Computed values

Compound  Symmetry  Theory  Average volume per atom [A^3/atom]
CaVO₂  R3̄m  r2SCAN meta-GGA  11.5